Computed values

* Mn3Ni (Pm-3m): DFT-r2SCAN (remark: doubtful) lattice constant a 3.460 Å